Task: estimate the HSE result for an O vacancy near the interface of monoclinic ZrO2 with its (001) face on amorphous SiO2 (0.8 Å into the monoclinic ZrO2 from interface 2, at a site bonded to 2 Zr) (remark: one site in one model; one charge is only metastable; a lower electronic state wasn't relaxed; this method missed its lab check).
Answer: vertical level above valence band of monoclinic ZrO2 (charge -2 to -1) 4.85 eV, relaxation energy after the vertical transition (charge -2 to -1) 0.73 eV and mass-weighted displacement ΔQ between the charge states (-1/-2) 2.5 amu^½ Å